With optB88-vdW//rev-vdW-DF2, we obtain for CH$_2$CH$_2$NCH$_2$/Ni$_2$Al$_3$(10$\bar{1}$1) (Al-terminated) (remark: the same calculation in rev-vdW-DF2 missed its lab check) a formation energy relative to CH$_4$(g), NH$_3$(g) and H$_2$(g) of 1.51 eV. With r2SCAN+rVV10//rev-vdW-DF2, we obtain for Ir(C2H4)2(acac) adsorbed on Ir(111) precovered with 2.5 acac per nm² (1.61 nm² cell, acac: acetylacetonate) (remark: the same calculation in rev-vdW-DF2 missed its lab check on clean surfaces; it may split as it lands; it binds differently on the clean surface) a shift in adsorption energy vs. the clean surface (positive if weaker) of 1.96 eV. With rev-vdW-DF2, we obtain for the reaction SiFI2* → SiI2* + F* on Si-terminated ZrSi2(021) (axes c < a < b) (remark: this method missed its lab check) a forward activation barrier from the adsorbed reactant of 0.74 eV. Calculations on the B–As complex (BSi–AsSi) in 4H-SiC (4H polytype, charge 0, on the Si site with 4 C at 1.88 to 1.89 Å and the Si site with 4 C at 1.89 to 1.90 Å) with r²SCAN (remark: such values missed their lab check) yield an initial-state Si 2p BE shift vs. the perfect crystal (avg. of 2 atoms, 3.4 Å from defect center) of -0.15 eV, an initial-state Si 2p BE shift vs. the perfect crystal (avg. of 2 atoms, 4.0 Å from defect center) of -0.17 eV, an initial-state Si 2p BE shift vs. the perfect crystal (avg. of 2 atoms, 4.4 Å from defect center) of -0.19 eV and a defect-induced change in the 1s binding energy of one carbon atom 4.5 Å from the center of the defect (initial-state model, relative to the perfect crystal) of 0.18 eV. Calculations on a polar orthorhombic Hf$_{0.5}$Zr$_{0.5}$O$_2$(111) thin film (space group Pca2_1) with iridium (111) top and bottom electrodes shorted together (6 cation planes thick, ordered alloy, fcc Ir strained to fit the film, abrupt single-domain model, polarization counted from cubic fluorite, with 1 O removed for each outermost cation at its top interface) with PBEsol on r2SCAN+rVV10 geometries (remark: not checked against measurements; such voltages were far off in lab checks, mostly with the wrong sign) yield a (φ$_n$^top − φ$_n$^bottom)/e at zero displacement field of -0.54 V. Calculations on 2H-MoSe$_2$ (P63/mmc) with a substitutional Si_Se density of 6.7×10²⁰ cm⁻³ (2.08% of the Se sublattice) (bulk layered crystal, periodic array of neutral dopants, at the undoped r2SCAN+rVV10 lattice, no spin-orbit coupling) with LAK on r2SCAN+rVV10 geometries (remark: not checked against measurements) yield a valence-band velocity renormalisation factor relative to the pristine band, unfolded, at one hole per dopant of 0.82, a spectral weight retained by the unfolded valence band at the level one hole per dopant would reach of 80 %, a Si character of the VB at the one-hole-per-dopant Fermi level of 0.9 % and a pre-doping valence-band weight on the substituted host atom at the energy reached by one hole per dopant of 0.5 %. With HSE06 on r2SCAN geometries, we obtain for an O atom (bonded to 1 In, 1 Ga and 1 Zn; 3.05 Å from the defect) at an O vacancy with one H 6.0 Å away (charge -1; as H on metal; the missing O was bonded to 1 In and 2 Ga; the metals nearest to the vacant site are In at 2.0 Å, Zn at 2.3 Å, Ga at 2.5 Å, Ga at 3.0 Å and In at 3.1 Å) in amorphous multicomponent oxide with In, Ga and Zn cations in a mole ratio of 2:3:1 (remark: such values missed their lab check; a learned potential made the glass; it may ionize in a larger cell; metals trap two of the electrons, and in HSE06 such forms are almost never as stable as charge +1) a ¹⁷O quadrupolar coupling constant C_Q of 4.43 MHz. With r2SCAN+rVV10, we obtain for the band of the symmetric Si-C stretch of CH3 bonded to Si (one mode per cell) at the reacting site after the step O-H* + SiMe3(NMe2) → O-SiMe3* + HNMe2 on hydroxylated (0001) face of La$_2$O$_3$ in the hexagonal phase with an areal density of 10.0 OH per nm² (1.2 nm² cell) (remark: not checked against measurements; one of several forms of this termination; the product may have lower forms) an infrared intensity I$_⊥$ (per cell, field perpendicular to the surface plane) of 0.1 km/mol. With r2SCAN with HSE06 band edges, we obtain for interstitial B ($\mathrm{B_{i}}$) in MgZn$_3$Se$_4$ [P$\bar{4}$3m, cubic] (an ordered alloy, in the growth that favours it most, with chemical potentials relative to the elements of 0 eV for B) (remark: a lower state may be missing; not checked against measurements) a defect formation energy at the valence band maximum (q = +2) of 1.72 eV, a defect formation energy at the valence band maximum (q = +1) of 2.35 eV, a defect formation energy at the valence band maximum (q = 0) of 4.37 eV, a defect formation energy at the valence band maximum (q = -1) of 6.70 eV, a defect formation energy at the valence band maximum (q = -2) of 9.91 eV and a formation energy ΔE$_f$ with the Fermi level at the center of the bandgap of 3.67 eV. Calculations on the third intermediate (INT3) in the aqueous cleavage of the Si-N bond of SiF$_3$-NHSiH$_3$, a silicon nitride cluster model, by the OH⁻ anion (4 further explicit waters, etchant at 1 mol/L, associative path; at this point: adduct) with B3LYP-D4/C-PCM yield a silicon–nitrogen separation along the bond to the leaving group of 2.089 Å, a Si–O distance to the incoming group of 1.586 Å and an angle between the newly formed bond and the leaving-group bond of 91 °. With HSE06-D3(BJ)//r2SCAN+rVV10, we obtain for the reaction B(C2H5)3(g) → B(C2H5)2* + C2H5* (dissociative adsorption; B(C2H5)2 goes to the Al adatom and C2H5 to the Al rest atom) at an adatom and the nearest rest atom (bare Al and bare Al) on clean AlN(0001)-2×2 with Al adatoms (1.00 nm² cell) (remark: not checked against measurements) an adsorption energy E$_{ads}$ of the reactant (negative = exothermic) of -1.73 eV and an E$_{rxn}$ of the product vs. separated reactants of -1.36 eV. With HSE06, we obtain for Ce substituting for Si (CeSi) in alpha-Si$_3$N$_4$ (on the 6c site with 4 N neighbours at a mean 1.74 Å) (remark: less sure for a partly filled d or f shell; the host's gap may be too narrow; not checked against measurements) a (0/-) thermodynamic transition level above the valence band edge of 2.91 eV, a (0/-) thermodynamic transition level below the conduction band edge of 3.22 eV, a (-/2-) thermodynamic transition level above the valence band edge of 5.44 eV and a (-/2-) thermodynamic transition level below the conduction band edge of 0.69 eV. With rev-vdW-DF2 with HSE06 band edges, we obtain for Be substituting for Al (BeAl) in Ga$_7$AlAs$_8$ [F$\bar{4}$3m, cubic] (an ordered alloy, with the pure elements as reservoirs) (remark: not checked against measurements) a formation energy ΔE$_f$ with the Fermi level at the center of the bandgap of 0.37 eV and a stable charge state q at midgap E$_F$ of -1 e. With DD-r2SCAN, we obtain for the vacancy–Al complex (VO–AlY) in C-type Y$_2$O$_3$ (in its lowest form at each charge) (remark: the supercell may bias an open shell's anisotropy; not checked against measurements) a min. slope of formation energy vs. (001) biaxial tensile strain across orientational variants of the defect, q = +1, E$_F$ = VBM of 130 meV/%, a max. slope of formation energy vs. (001) biaxial tensile strain across orientational variants of the defect, q = +1, E$_F$ = VBM of 154 meV/%, a minimum ∂E$_{form}$/∂ε over orientations, uniaxial tension along [110] with lateral relaxation, charge state +1, Fermi level at E$_v$ of 26 meV/% and a strain coefficient of the formation energy (tension positive) for uniaxial loading along [110] with free lateral relaxation, most positive over orientations, charge +1, Fermi level at E$_V$ of 79 meV/%. Calculations on an O atom (neighbours In at 2.05 Å (which has 6 O), In at 2.14 Å (6 O), In at 2.24 Å (7 O), In at 2.57 Å (6 O)) in In$_2$O$_3$ (amorphous) (defect-free, quenched sample 6) with r2SCAN ΔSCF (remark: not checked against measurements; a learned potential made the glass) yield an O 1s BE shift vs. mean O BE of the defect-free film of -0.46 eV. With r2SCAN+SOC, we obtain for Lu$_2$Ni$_2$Al [Immm, orthorhombic] (remark: not checked against measurements) an A$_{FS}$ (sum of spin-up and spin-down) of 22.1 Å⁻², a Fermi velocity averaged over the Fermi surface of 5.16 ×10⁵ m/s and a N(E$_F$) of 0.514 states/(eV atom). Calculations on Ga substituting for Ru (GaRu) in RuSi [Pm$\bar{3}$m, cubic] with PBEsol on r2SCAN geometries (remark: not checked against measurements; may not be converged with the cell's size) yield a Ga impurity formation energy, referenced to bulk Ga and bulk Ru of 3.84 eV. With PBEsol (partly with r2SCAN force constants) + T-matrix and Boltzmann transport, we obtain for Pt substituting for Ga (PtGa) in zinc-blende GaAs (charge +1, no free-carrier scattering, 1e20 defects/cm³) (remark: the same calculation in r2SCAN missed its lab check on dopants that give free carriers; rough, as its electronic state depends on the k-points; the force constants are rough; sensitive to a small gap between the defect's levels) an average phonon-defect scattering rate at 0.5 THz due to the mass difference only of 0.049 ns⁻¹, an average phonon-defect scattering rate at 1 THz due to the mass difference only of 1.6 ns⁻¹, an average phonon-defect scattering rate at 1.5 THz due to the mass difference only of 51 ns⁻¹, an average phonon-defect scattering rate at 2 THz due to the mass difference only of 39 ns⁻¹, an average phonon-defect scattering rate at 3 THz due to the mass difference only of 22 ns⁻¹ and an average phonon-defect scattering rate at 4 THz due to the mass difference only of 14 ns⁻¹. Calculations on Mg diffusion along the Σ3(112)[1$\bar{1}$0] symmetric tilt GB in bcc Mo with RPBE (remark: the same calculation in r2SCAN missed its lab check) yield a segregation energy relative to the most stable site in bulk Mo (negative = favourable) of 0.00 eV. Calculations on the vacancy–Zr complex (VGa–ZrGa) in monoclinic Ga$_2$O$_3$ (charge -2, on the Ga site with 4 O at 1.84 to 1.87 Å, atom: Zr with 6 O at 2.05 to 2.09 Å, part of the defect) with HSE06 ΔSCF on r2SCAN geometries (remark: such values missed their lab check, which had only other elements) yield a Zr 3d binding energy minus that of zirconium substituting for gallium in charge state +1 of -1.76 eV. Calculations on the reaction Ru(C2H5)Cp(CO)2* → Ru(cyclo[CCHCHCHCH])(C2H5)(CO)2* + H* on Ru(0001) precovered with 5.0 C2H5 per nm² (1.59 nm² cell) with harmonic transition-state theory on rev-vdW-DF2 (remark: this method missed its lab check on clean surfaces' barriers; the layer rearranges into a higher form than its reference, and a lower one may exist; the search may have missed a lower arrangement of the layer; any barrier to entering the layer is left out; may be too fast, as any rise to the separated fragments isn't counted) yield a log10 of the reactive uptake coefficient at 300 °C, excluding site blocking by the layer of -1.3. Calculations on the reaction HCl* → Cl* + H* on Si-terminated IrSi(011) (axes b < a < c) precovered with 5.1 OH per nm² (1.57 nm² cell) with RPBE//rev-vdW-DF2 (remark: not checked against measurements) yield an energy change of the surface reaction, each species adsorbed on its own of -0.34 eV. Calculations on the reaction of H$_2$O$_2$ with ZrF$_3$(NH$_2$) in water to give NH$_3$ and ZrF$_3$(OOH) (undissociated molecules at 1 mol/L in pure water, no explicit solvent) with ωB97M-V/SMD//B3LYP-D4 (remark: checked against only a few measurements) yield a ΔG at 25 °C of -74.3 kJ mol⁻¹ and a change in electronic energy on reaction of -81.5 kJ mol⁻¹. With r2SCAN-D4//ωB97X-D3(BJ), we obtain for the gas-phase dissociation Sc(NMe2)2(OH) → Sc(NMe2)(OH) + NMe2 (remark: not checked against measurements) a bond dissociation energy (BDE) at 0 K of 3.51 eV.